HSE06-D3//r²SCAN+rVV10 predicts that adsorbed HCl on bare amorphous HfO₂ (coverage 0.84 per nm², reacted: split into Cl (on Hf) and H (on O), 1 Cl-H bond opened) (remark: not checked against measurements; one small patch, and a learned potential made the glass; other products may be lower) has a reaction energy for chemisorption from the gas, with reaction at the surface (negative = exothermic) of -2.79 eV.
vdW-DF2 predicts that W(CO)₆ adsorbed on the clean Ta(110) surface (coverage 0.81 per nm², reacted: split into WC5O5 (on Ta) and CO (on Ta), 1 W-C bond opened) (remark: the same calculation in r2SCAN+rVV10 missed its lab check; other products may be lower) has a reaction energy for chemisorption from the gas, with reaction at the surface (negative = exothermic) of -4.95 eV.
vdW-DF2 predicts that SiMe2(NMe2)2 adsorbed on bare θ-TaN(0001), ending in Ta (coverage 1.12 per nm², reacted: split into SiC4H12N (on Ta) and C2H6N (on Ta), 1 Si-N bond opened) (remark: the same calculation in r2SCAN+rVV10 missed its lab check; the surface is metastable, as it has a lower form; other products may be lower) has a reaction energy for chemisorption from the gas, with reaction at the surface (negative = exothermic) of -1.80 eV.
HSE06-D3//r²SCAN+rVV10 gives CF₂/AlN(101̄0), clean surface (coverage 1.08 per nm², reacted: split into CF (on Al and N) and F (on Al), 1 C-F bond opened) (remark: not checked against measurements; other products may be lower) a reaction energy for chemisorption from the gas, with reaction at the surface (negative = exothermic) of -5.06 eV.
RPBE-D3//r²SCAN+rVV10 predicts that AlMe3 adsorbed on amorphous Al2O3 with 7.2 OH per nm² (coverage 0.90 per nm², reacted: split into AlC2H6 (on O) and CH3 (on Al), 1 Al-C bond opened) (remark: not checked against measurements; one small patch, and a learned potential made the glass; counts from the monomer, though the vapour can be largely dimers; the surface is metastable, as it has a lower form; other products may be lower) has a reaction energy for chemisorption from the gas, with reaction at the surface (negative = exothermic) of -1.66 eV.
ωB97M-V//r²SCAN+rVV10 gives adsorption structure of SiF₄ on bare, non-hydroxylated m-ZrO₂(1̄11) (coverage 0.75 per nm², reacted: split into SiF3 (on O and Zr) and F (on Zr), 1 Si-F bond opened) (remark: not checked against measurements; other products may be lower) a reaction energy for chemisorption from the gas, with reaction at the surface (negative = exothermic) of -2.46 eV.
r²SCAN+rVV10 gives hexafluoroacetylacetone (enol) adsorbed on bare TiN(100) (coverage 0.86 per nm², reacted: split into C5H2O2F5 (on Ti) and F (on Ti), 1 C-F bond opened) (remark: this method missed its lab check; other products may be lower) a reaction energy for chemisorption from the gas, with reaction at the surface (negative = exothermic) of -4.20 eV.
vdW-DF2 predicts that ZnMe2 adsorbed on Ru(0001), with a quarter layer of O in hcp hollows (2×2) (coverage 0.99 per nm², reacted: split into ZnCH3 (on Ru) and CH3 (on Ru), 1 Zn-C bond opened) (remark: not checked against measurements; other products may be lower) has a reaction energy for chemisorption from the gas, with reaction at the surface (negative = exothermic) of -1.07 eV.
RPBE-D3//r²SCAN+rVV10 predicts that CO adsorbed on the clean α-MoO₃(010) surface (coverage 0.77 per nm², reacted: CO2 (with O from the surface, unbound)) (remark: other products may be lower) has a reaction energy for chemisorption from the gas, with reaction at the surface (negative = exothermic) of -0.12 eV.
r²SCAN+rVV10 predicts that SiCl₄ on the bare CoSi₂(111) surface, terminated by a complete Si-Co-Si trilayer (coverage 0.91 per nm², reacted: split into SiCl2 (on Co) and 2 × Cl (on Co and Si), 2 Si-Cl bonds opened) (remark: not checked against measurements; other products may be lower) has a reaction energy for chemisorption from the gas, with reaction at the surface (negative = exothermic) of -1.46 eV.
RPBE-D3//r²SCAN+rVV10 predicts that hydrogen adatom on silicon (111) whose top-layer atoms each carry one chlorine atom (coverage 0.87 per nm², reacted: HCl (with Cl from the surface, unbound)) (remark: not checked against measurements; other products may be lower) has a reaction energy for chemisorption from the gas, with reaction at the surface (negative = exothermic) of -0.75 eV.
rev-vdW-DF2 gives SiH₄ adsorbed on the clean Pt(111) surface (coverage 0.94 per nm², reacted: split into SiH (on Pt) and 3 × H (on Pt), 3 Si-H bonds opened) (remark: the same calculation in r2SCAN+rVV10 missed its lab check) a reaction energy for chemisorption from the gas, with reaction at the surface (negative = exothermic) of -3.33 eV.
vdW-DF2 gives XeF₂/RuAl(110), clean surface (coverage 1.00 per nm², reacted: split into Xe (on Ru), F (on Al) and F (on Al and Ru), 2 Xe-F bonds opened) (remark: the same calculation in r2SCAN+rVV10 missed its lab check) a reaction energy for chemisorption from the gas, with reaction at the surface (negative = exothermic) of -6.15 eV.
ωB97M-V//r²SCAN+rVV10 gives CH2 adsorbed on α-quartz SiO2(0001) with 9.7 geminal silanols per nm² (coverage 0.70 per nm², reacted: CH3O (with OH from the surface, on Si)) (remark: the same calculation in r2SCAN+rVV10 missed its lab check; other products may be lower) a reaction energy for chemisorption from the gas, with reaction at the surface (negative = exothermic) of -2.76 eV.
vdW-DF2 predicts that HCl adsorbed on the clean Pd(111) surface (coverage 0.95 per nm², reacted: split into Cl (on Pd) and H (on Pd), 1 Cl-H bond opened) (remark: the same calculation in r2SCAN+rVV10 missed its lab check) has a reaction energy for chemisorption from the gas, with reaction at the surface (negative = exothermic) of -1.00 eV.
rev-vdW-DF2 predicts that SiH3(NMe2) adsorbed on W(110), with half a layer of O in threefold hollows (2×1) (coverage 0.88 per nm², reacted: split into SiC2H8N (on O) and H (on W), 1 Si-H bond opened) (remark: not checked against measurements; other products may be lower) has a reaction energy for chemisorption from the gas, with reaction at the surface (negative = exothermic) of -1.64 eV.
rev-vdW-DF2//r²SCAN+rVV10 predicts that HfCl₄ on clean β-Si₃N₄(101̄0) (coverage 0.76 per nm², reacted: split into HfCl2 (on N and Si) and 2 × Cl (on Si), 2 Hf-Cl bonds opened) (remark: not checked against measurements; other products may be lower) has a reaction energy for chemisorption from the gas, with reaction at the surface (negative = exothermic) of -5.93 eV.
RPBE-D3//r²SCAN+rVV10 gives TiCl₄ on the clean TiO₂-terminated tetragonal SrTiO₃(001) surface (coverage 0.83 per nm², reacted: split into Ti (on O and Sr) and 4 × Cl (on Ti), 4 Ti-Cl bonds opened) (remark: not checked against measurements; the real surface's reconstruction is left out; other products may be lower) a reaction energy for chemisorption from the gas, with reaction at the surface (negative = exothermic) of -3.43 eV.
r²SCAN+rVV10 gives W(CO)₆/NiAl(110), clean surface (coverage 1.08 per nm², reacted: split into WC5O5 (on Al and Ni) and CO (on Ni), 1 W-C bond opened) (remark: this method missed its lab check; other products may be lower) a reaction energy for chemisorption from the gas, with reaction at the surface (negative = exothermic) of -1.93 eV.
r²SCAN+rVV10 predicts that NF₃ adsorbed on hydroxylated wurtzite ZnO(101̄0), with 3.0 terminal OH, 3.0 bridging OH and 3.0 H₂O per nm² (coverage 0.75 per nm², reacted: split into NO (with O from the surface, unbound), 2 × F (unbound) and F (on Zn), 3 F-N bonds opened) (remark: not checked against measurements; other products may be lower) has a reaction energy for chemisorption from the gas, with reaction at the surface (negative = exothermic) of -3.95 eV.
ωB97M-V//r²SCAN+rVV10 predicts that SiH4 adsorbed on bare anatase TiO2(001) (coverage 0.78 per nm², reacted: split into SiH3 (on O) and H (on Ti), 1 Si-H bond opened) (remark: not checked against measurements; the real surface's reconstruction is left out; other products may be lower) has a reaction energy for chemisorption from the gas, with reaction at the surface (negative = exothermic) of -1.60 eV.
rev-vdW-DF2//r²SCAN+rVV10 gives SiCl₄ on bare (112̄0)-oriented 4H-SiC (coverage 0.93 per nm², reacted: split into SiCl3 (on C and Si) and Cl (on Si), 1 Si-Cl bond opened) (remark: the same calculation in r2SCAN+rVV10 missed its lab check; other products may be lower) a reaction energy for chemisorption from the gas, with reaction at the surface (negative = exothermic) of -3.00 eV.
r²SCAN+rVV10 predicts that HF adsorbed on hydroxylated MgO(111), with 13.1 bridging OH per nm² (coverage 1.09 per nm², reacted: split into F (on Mg) and OH2 (with OH from the surface, unbound), 1 F-H bond opened) (remark: not checked against measurements; other products may be lower) has a reaction energy for chemisorption from the gas, with reaction at the surface (negative = exothermic) of -1.55 eV.
r²SCAN+rVV10 gives SiCl₄ adsorbed on OH/H₂O-terminated GaN(0001), 3 OH and 1 H₂O per 4 top Ga atoms (coverage 0.95 per nm², reacted: split into SiOCl3 (with O from the surface, unbound) and Cl (on Ga), 1 Si-Cl bond opened) (remark: not checked against measurements; the slab has an unscreened polarization field; the surface is metastable, as it has a lower form; other products may be lower) a reaction energy for chemisorption from the gas, with reaction at the surface (negative = exothermic) of -1.69 eV.
r²SCAN+rVV10 gives H₂O on the unhydrogenated diamond(100) (2×1) surface with symmetric C–C dimers (coverage 0.99 per nm², reacted: split into OH (on C) and H (on C), 1 O-H bond opened) (remark: this method missed its lab check; other products may be lower) a reaction energy for chemisorption from the gas, with reaction at the surface (negative = exothermic) of -3.32 eV.
vdW-DF2 predicts that H2S adsorbed on Mo(110), with half a layer of O in threefold hollows (2×1) (coverage 0.89 per nm², reacted: split into SH (on Mo) and H (on Mo), 1 S-H bond opened) (remark: not checked against measurements; other products may be lower) has a reaction energy for chemisorption from the gas, with reaction at the surface (negative = exothermic) of -1.13 eV.
rev-vdW-DF2 predicts that H2S adsorbed on bare Nb(110) (coverage 0.81 per nm², reacted: split into S (on Nb) and 2 × H (on Nb), 2 S-H bonds opened) (remark: the same calculation in r2SCAN+rVV10 missed its lab check; other products may be lower) has a reaction energy for chemisorption from the gas, with reaction at the surface (negative = exothermic) of -5.23 eV.
r²SCAN+rVV10 gives B2H6 adsorbed on hydroxylated rutile SnO2(110), with 4.7 terminal OH and 4.7 bridging OH per nm² (coverage 0.78 per nm², reacted: split into 2 × BH2 (on O) and H2 (unbound), 4 B-H bonds opened and 1 H-H bond formed) (remark: not checked against measurements; electrons probably enter the slab's conduction band, so it's sensitive to the cell and method; depends on the slab's thickness; other products may be lower) a reaction energy for chemisorption from the gas, with reaction at the surface (negative = exothermic) of -0.15 eV.
rev-vdW-DF2//r²SCAN+rVV10 gives SiMe3Cl adsorbed on bare amorphous InGaZnO4 (coverage 0.86 per nm², reacted: split into SiC3H9 (on O) and Cl (on Zn), 1 Si-Cl bond opened) (remark: not checked against measurements; one small patch, and a learned potential made the glass; other products may be lower) a reaction energy for chemisorption from the gas, with reaction at the surface (negative = exothermic) of -2.40 eV.
r²SCAN+rVV10 predicts that InMe3 adsorbed on bare C54-TiSi2(001) (coverage 0.64 per nm², reacted: split into InC2H6 (on Si and Ti) and CH3 (on Si), 1 In-C bond opened) (remark: not checked against measurements; the thin slab distorts; the surface is metastable, as it has a lower form; other products may be lower) has a reaction energy for chemisorption from the gas, with reaction at the surface (negative = exothermic) of -2.43 eV.
vdW-DF2 predicts that SiMeCl3 adsorbed on Ir(111), with a quarter layer of O in fcc hollows (2×2) (coverage 0.98 per nm², reacted: split into SiCH3Cl2 (on Ir and O) and Cl (on Ir), 1 Si-Cl bond opened) (remark: not checked against measurements; other products may be lower) has a reaction energy for chemisorption from the gas, with reaction at the surface (negative = exothermic) of -1.22 eV.
r²SCAN+rVV10 predicts that HBr adsorbed on the clean, buckled-dimer Ge(100)-p(2×2) surface (coverage 0.78 per nm², reacted: split into Br (on Ge) and H (on Ge), 1 Br-H bond opened) (remark: this method missed its lab check) has a reaction energy for chemisorption from the gas, with reaction at the surface (negative = exothermic) of -2.15 eV.